Calculated properties

When Fe3Ga (Fm-3m) is measured, the ordered moment is 1.5 μB (for Fe, 298 K, site A). We ran MS2 on D03 Fe₃Ga and found that its density of states within about 0.2 eV of the Fermi energy is 0.954 states/eV per atom, its average electron speed at the Fermi level is 2.800 10⁵ m/s, its spin polarization P close to the Fermi level is -49.87 % and its largest atomic spin magnetic moment is 2.279 μB.

When rhombohedral TaSiC₂ (R3m) is calculated with LDA, the density of states within about 0.2 eV of the Fermi energy is 0.390 states/eV per atom and the average electron speed at the Fermi level is 3.720 10⁵ m/s.